First-principles data

* amorphous InGaZnO4 cooled from the melt at 270 K/ps, O atom (bonded to 2 In and 1 Zn; 3.11 Å from the defect) at interstitial H (charge -1; as H on metal; nearest metals In at 1.8 Å, In at 2.8 Å, Zn at 3.1 Å, Ga at 3.1 Å and Zn at 3.3 Å): HSE06 on r2SCAN geometries (remark: such values missed their lab check; a learned potential made the glass; usually not the lowest form at this charge; the sign means little, as η is near 1) C_Q(¹⁷O) 5.54 MHz